{"formula": "Ag4Cd2Al3", "sg": "R3m, rhombohedral", "case": "partner: Al(111)", "xc": "a learned potential, on a structure that it relaxed and DFT didn't", "work of adhesion to Al(111) by a learned potential, on a structure that it relaxed and DFT didn't [J/m²]": 1.58}